First-principles data

Q: What does r2SCAN give for a neutral Ge antisite on the Si site in Cu2Zr2GeSiP2 (P-4m2) (32-atom cell)?
A: The DOS near EF (about ±0.4 eV) is 0.148 states/eV per atom.

Q: What does MS-PBEl give for Sn2Sr6O (P-3m1) (remark: doubtful: the average over energy may be far from the value at the Fermi level itself, and can even change the other way)?
A: The DOS near EF (about ±0.4 eV) is 0.225 states/eV per atom.

Task: estimate the PBEsol result for Y3C (11-20) (R-3m) (3.5 Å film).
Answer: DOS near EF (about ±0.2 eV) 1.165 states/eV per atom

Task: estimate the r2SCAN result for a neutral vacant In site in InZnAuBa (R3m) (32-atom cell).
Answer: DOS near EF (about ±0.4 eV) 0.618 states/eV per atom